Relaxed structures from a DFT study of these cases:
- the reaction Mg* + Cl* + Hdmae(g) → Mg(dmae)* + HCl(g) (dmae = 2-dimethylaminoethoxide) at a top Mg atom (originally bonded to 5 Cl) on MgCl2(10-14)
- the reaction Mg(dmae)* + Cl* → Mg vacancy + MgCl(dmae)(g) (dmae = 2-dimethylaminoethoxide) at a top Mg atom (originally bonded to 5 Cl) on MgCl2(10-14)
- the reaction Mg* + 2 Cl* → Mg vacancy + MgCl2(g) at a top Mg atom (originally bonded to 5 Cl) on MgCl2(10-14)
- the reaction Mg* + 2 Cl* + Hdmae(g) → Mg vacancy + MgCl(dmae)(g) + HCl(g) (dmae = 2-dimethylaminoethoxide) at a top Mg atom (originally bonded to 5 Cl) on MgCl2(10-14)
- the etch reaction MgCl2(s) + Hdmae(g) → MgCl(dmae)(g) + HCl(g) (dmae = 2-dimethylaminoethoxide) of bulk MgCl2 (R-3m)
- a top Mg atom (originally bonded to 5 Cl) carrying 1 dmae (the surface has 1 Cl fewer; dmae = 2-dimethylaminoethoxide) on MgCl2(10-14)

They can include metastable forms and reference structures, such as a clean host or a free molecule. Learned potentials proposed many of the starting structures, and made any amorphous part.

A slab (C4Cl47H10Mg24NO), relaxed in r2SCAN+rVV10 with the first 18 atoms held:
87
Lattice="13.0282 0 0 -5.1109 11.9838 0 0 0 27.5" pbc="T T F"
Cl 9.892 1.832 6.002
Cl 6.869 3.83 6.003
Cl 3.846 5.826 6.003
Cl 0.823 7.823 6.002
Cl -2.2 9.82 6
Cl 7.805 11.818 6
Cl 5.068 1.102 6.438
Cl 2.045 3.099 6.439
Cl -0.978 5.096 6.438
Cl 9.027 7.093 6.437
Cl 6.004 9.091 6.437
Cl 2.981 11.088 6.437
Mg 7.574 1.609 6.532
Mg 4.551 3.606 6.533
Mg 1.528 5.603 6.533
Mg -1.496 7.6 6.531
Mg 8.51 9.597 6.531
Mg 5.486 11.595 6.531
Cl 2.523 0.518 8.949
Mg 4.969 0.954 8.919
Mg 1.913 2.934 8.926
Mg -1.079 4.912 8.929
Mg 8.918 6.92 8.909
Mg 5.895 8.925 8.916
Cl 8.371 9.372 8.946
Mg 2.873 10.932 8.921
Cl 7.434 1.403 8.958
Cl -0.53 2.5 8.988
Cl 4.397 3.398 8.963
Cl 9.492 4.493 8.962
Cl 1.387 5.388 8.963
Cl 6.455 6.5 8.978
Cl -1.632 7.37 8.96
Cl 3.438 8.504 8.991
Cl 0.423 10.505 8.982
Cl 5.338 11.379 8.955
Cl 7.917 11.889 11.31
Mg 2.44 0.423 11.445
Cl 4.893 0.865 11.434
Cl 8.869 6.846 11.399
Cl 5.851 8.848 11.429
Cl 2.811 10.856 11.437
Cl 1.836 2.83 11.452
Cl 6.939 3.977 11.504
Mg 9.433 4.39 11.453
Cl -1.126 4.798 11.453
Cl 3.936 5.986 11.533
Mg 6.426 6.428 11.497
Cl 0.924 7.972 11.535
Mg 3.403 8.446 11.504
Cl -2.09 9.956 11.466
Mg 0.372 10.433 11.494
Cl 9.929 1.966 11.588
Mg -0.643 2.327 11.558
O -0.749 1.916 13.56
Mg 7.675 11.834 13.699
Cl 2.296 0.327 13.933
Mg 6.926 3.829 13.94
Cl 9.398 4.46 13.88
Mg -2.268 9.791 13.883
Mg 3.891 5.854 13.962
Cl 6.366 6.339 14.005
Mg 0.835 7.881 13.966
Cl 3.341 8.365 13.99
Cl 0.251 10.343 13.998
Mg 10.179 1.914 14.153
H -0.422 3.811 14.345
Cl 5.426 11.5 14.329
H 0.985 2.753 14.379
Cl 8.444 9.611 14.375
C -0.101 2.777 14.51
Cl 4.578 3.619 14.486
Cl -1.489 7.601 14.513
Cl 1.601 5.718 14.708
Cl 7.771 1.767 14.759
C -0.462 2.321 15.906
H -1.806 4.562 15.939
H -0.193 1.264 16.027
N 11.107 2.453 16.143
C 10.833 3.819 16.632
H 0.104 2.882 16.662
H 9.757 3.964 16.722
H 10.853 0.484 16.861
C 10.667 1.506 17.186
H 9.595 1.629 17.344
H 11.301 3.963 17.613
H 11.193 1.697 18.129

A slab (C4Cl47H10Mg24NO), relaxed in r2SCAN+rVV10 with the first 18 atoms held:
87
Lattice="13.0282 0 0 -5.1109 11.9838 0 0 0 27.5" pbc="T T F"
Cl 9.892 1.832 6.002
Cl 6.869 3.83 6.003
Cl 3.846 5.826 6.003
Cl 0.823 7.823 6.002
Cl -2.2 9.82 6
Cl 7.805 11.818 6
Cl 5.068 1.102 6.438
Cl 2.045 3.099 6.439
Cl -0.978 5.096 6.438
Cl 9.027 7.093 6.437
Cl 6.004 9.091 6.437
Cl 2.981 11.088 6.437
Mg 7.574 1.609 6.532
Mg 4.551 3.606 6.533
Mg 1.528 5.603 6.533
Mg -1.496 7.6 6.531
Mg 8.51 9.597 6.531
Mg 5.486 11.595 6.531
Cl 2.518 0.518 8.944
Mg 4.967 0.952 8.915
Mg 1.908 2.933 8.929
Mg -1.075 4.91 8.94
Mg 8.917 6.919 8.907
Mg 5.896 8.927 8.912
Cl 8.371 9.372 8.945
Mg 2.874 10.933 8.917
Cl 7.436 1.403 8.958
Cl -0.528 2.506 9.017
Cl 4.392 3.396 8.963
Cl 9.499 4.49 8.971
Cl 1.388 5.387 8.965
Cl 6.455 6.501 8.968
Cl -1.632 7.365 8.96
Cl 3.439 8.506 8.981
Cl 0.423 10.505 8.969
Cl 5.339 11.382 8.954
Cl 7.91 11.898 11.308
Mg 2.441 0.406 11.435
Cl 4.891 0.857 11.426
Cl 8.861 6.848 11.395
Cl 5.849 8.847 11.422
Cl -2.091 9.938 11.435
Cl 2.809 10.857 11.429
Cl 1.846 2.822 11.467
Cl 6.931 3.973 11.475
Mg 9.428 4.393 11.458
Cl -1.127 4.802 11.485
Cl 3.928 5.988 11.509
Mg 6.417 6.424 11.483
Cl 0.923 7.969 11.51
Mg 3.4 8.448 11.492
Mg 0.369 10.427 11.478
Cl 9.956 1.969 11.612
Mg -0.622 2.341 11.629
O -0.739 1.882 13.638
Mg 7.645 11.792 13.686
Cl 2.314 0.27 13.905
Mg 6.887 3.802 13.908
Cl 9.326 4.469 13.878
Mg 3.878 5.853 13.935
Mg 0.821 7.88 13.937
Mg -2.284 9.764 13.851
Cl 6.339 6.329 13.988
Cl 3.33 8.36 13.975
Cl 0.244 10.326 13.979
H 0.735 3.28 14.146
Mg 10.148 1.87 14.154
Cl 5.391 11.462 14.307
Cl 8.425 9.583 14.359
Cl 4.544 3.609 14.456
Cl -1.502 7.581 14.483
C 0.029 2.601 14.625
Cl 7.724 1.719 14.679
Cl 1.583 5.717 14.665
H -1.279 4.263 15.032
H 0.634 1.897 15.207
C -0.862 3.399 15.555
N 11.029 2.589 16.056
H 12.128 0.787 16.319
H -0.259 3.778 16.392
H 9.884 4.333 16.373
C 11.508 1.473 16.891
C 10.173 3.434 16.91
H 9.278 2.878 17.187
H 10.652 0.909 17.257
H 12.089 1.852 17.741
H 10.715 3.724 17.819

A slab (C4Cl47H10Mg24NO), relaxed in r2SCAN+rVV10 with the first 18 atoms held:
87
Lattice="13.0282 0 0 -5.1109 11.9838 0 0 0 27.5" pbc="T T F"
Cl 9.892 1.832 6.002
Cl 6.869 3.83 6.003
Cl 3.846 5.826 6.003
Cl 0.823 7.823 6.002
Cl -2.2 9.82 6
Cl 7.805 11.818 6
Cl 5.068 1.102 6.438
Cl 2.045 3.099 6.439
Cl -0.978 5.096 6.438
Cl 9.027 7.093 6.437
Cl 6.004 9.091 6.437
Cl 2.981 11.088 6.437
Mg 7.574 1.609 6.532
Mg 4.551 3.606 6.533
Mg 1.528 5.603 6.533
Mg -1.496 7.6 6.531
Mg 8.51 9.597 6.531
Mg 5.486 11.595 6.531
Mg 4.951 0.932 8.908
Cl 7.422 1.391 8.947
Mg 1.911 2.937 8.94
Cl 9.491 4.518 8.944
Mg -1.078 4.905 8.928
Mg 8.929 6.941 8.914
Mg 5.903 8.932 8.917
Mg 2.873 10.924 8.912
Cl 2.488 0.513 8.972
Cl -0.514 2.496 9.016
Cl 4.388 3.387 8.962
Cl 1.384 5.389 8.965
Cl 6.471 6.509 8.969
Cl -1.626 7.372 8.961
Cl 3.449 8.499 8.982
Cl 8.376 9.389 8.957
Cl 0.421 10.487 8.969
Cl 5.348 11.375 8.954
Cl 9.925 1.958 11.307
Cl 4.906 0.852 11.396
Cl 6.935 3.975 11.435
Mg 9.418 4.404 11.435
Cl 8.872 6.835 11.426
Cl 5.86 8.843 11.429
Cl 2.817 10.85 11.422
Mg 2.427 0.41 11.458
Cl 1.831 2.846 11.486
Cl -1.155 4.803 11.466
Cl 3.942 5.975 11.512
Mg 6.421 6.43 11.479
Cl 0.941 7.961 11.511
Mg 3.412 8.44 11.492
Cl -2.091 9.933 11.476
Mg 0.366 10.422 11.484
Mg -0.629 2.343 11.624
Cl 7.907 11.927 11.61
O 12.024 2.056 13.635
Mg 9.931 1.673 13.685
Cl 2.535 0.347 13.88
Mg 6.85 3.729 13.851
Cl 9.342 4.233 13.906
Mg 3.9 5.849 13.939
Mg 0.836 7.865 13.938
Mg -2.234 9.824 13.909
Cl 6.378 6.275 13.979
Cl 3.36 8.344 13.975
Cl 0.308 10.313 13.988
H -0.272 3.956 14.125
Mg 12.848 0.086 14.152
Cl 5.4 11.454 14.305
Cl 7.591 1.524 14.354
Cl 4.535 3.594 14.483
Cl -1.491 7.595 14.458
C -0.633 3.05 14.613
Cl 1.613 5.704 14.674
Cl 8.55 9.779 14.678
H 1.403 2.488 15.033
H 11.513 3.349 15.189
C 0.443 2.54 15.551
N 0.132 1.18 16.055
H 11.073 1.506 16.307
H 2.179 0.788 16.379
H 0.555 3.246 16.385
C 1.237 0.717 16.915
C 11.942 1.195 16.883
H 11.746 0.189 17.249
H -4.048 11.663 17.198
H 12.065 1.877 17.734
H 1.297 1.334 17.82

A slab (C4Cl47H10Mg24NO), relaxed in r2SCAN+rVV10 with the first 18 atoms held:
87
Lattice="13.0282 0 0 -5.1109 11.9838 0 0 0 27.5" pbc="T T F"
Cl 9.892 1.832 6.002
Cl 6.869 3.83 6.003
Cl 3.846 5.826 6.003
Cl 0.823 7.823 6.002
Cl -2.2 9.82 6
Cl 7.805 11.818 6
Cl 5.068 1.102 6.438
Cl 2.045 3.099 6.439
Cl -0.978 5.096 6.438
Cl 9.027 7.093 6.437
Cl 6.004 9.091 6.437
Cl 2.981 11.088 6.437
Mg 7.574 1.609 6.532
Mg 4.551 3.606 6.533
Mg 1.528 5.603 6.533
Mg -1.496 7.6 6.531
Mg 8.51 9.597 6.531
Mg 5.486 11.595 6.531
Mg 4.958 0.934 8.92
Mg 1.936 2.931 8.917
Mg -1.087 4.931 8.912
Mg 8.914 6.937 8.924
Mg 5.896 8.913 8.927
Mg 2.872 10.926 8.918
Cl 2.505 0.506 8.975
Cl 7.427 1.39 8.96
Cl -0.515 2.506 8.96
Cl 4.409 3.383 8.962
Cl 9.486 4.522 8.971
Cl 1.387 5.385 8.954
Cl 6.472 6.497 9
Cl -1.638 7.388 8.955
Cl 3.441 8.505 8.976
Cl 8.363 9.385 8.956
Cl 0.419 10.493 8.97
Cl 5.342 11.369 8.959
Cl 4.893 0.827 11.437
Cl 9.97 1.975 11.392
Cl 1.862 2.832 11.433
Cl -1.129 4.842 11.414
Cl 3.937 5.966 11.405
Cl 8.862 6.869 11.446
Cl 2.803 10.827 11.445
Cl 7.879 11.937 11.44
Mg 2.439 0.419 11.492
Mg -0.59 2.415 11.478
Mg 9.432 4.444 11.482
Mg 6.421 6.38 11.545
Cl 0.898 7.95 11.452
Mg 3.384 8.408 11.491
Cl 5.834 8.82 11.456
Cl -2.125 9.943 11.457
Mg 0.35 10.4 11.482
Cl 7.006 3.97 11.579
Mg 9.683 1.784 13.779
Mg 3.783 5.638 13.79
Cl 9.475 4.325 13.931
Mg 0.766 7.713 13.866
Mg -2.3 9.737 13.869
Mg 7.658 11.739 13.852
Cl 2.306 0.235 13.981
Cl -0.716 2.219 13.953
Cl 3.247 8.208 13.969
Cl 0.241 10.242 13.978
Cl 4.494 3.377 14.051
Mg 6.946 3.687 14.141
Cl 6.222 6.231 14.056
O 7.797 1.873 14.281
Cl 1.476 5.481 14.415
Cl 8.394 9.527 14.419
Cl 5.309 11.561 14.406
Cl -1.555 7.535 14.452
H 6.255 1.153 15.455
C 7.341 1.316 15.499
H 7.801 0.339 15.69
N 7.069 3.603 16.403
H 8.878 4.68 16.547
C 7.695 2.272 16.63
H 8.78 2.411 16.638
H 5.127 2.815 16.686
H 5.246 4.569 16.82
H 7.416 5.635 16.815
C 7.889 4.671 17
C 5.747 3.63 17.053
H 7.405 1.877 17.614
H 5.859 3.546 18.141
H 7.988 4.525 18.084

A molecule (C4ClH10MgNO), relaxed in r2SCAN+rVV10:
18
C4ClH10MgNO
Mg -1.485 1.364 0.395
Cl -2.606 2.622 -1.033
O -0.962 0.78 2.07
C 0.019 -0.197 2.051
C 0.038 -0.951 0.712
N -0.046 0.003 -0.424
C 1.216 0.744 -0.579
C -0.369 -0.687 -1.678
H -0.138 -0.952 2.837
H 1.021 0.229 2.243
H -0.852 -1.584 0.653
H 0.925 -1.593 0.609
H 2.044 0.064 -0.813
H 1.453 1.273 0.344
H 1.114 1.467 -1.389
H 0.418 -1.401 -1.953
H -1.309 -1.228 -1.568
H -0.481 0.046 -2.477
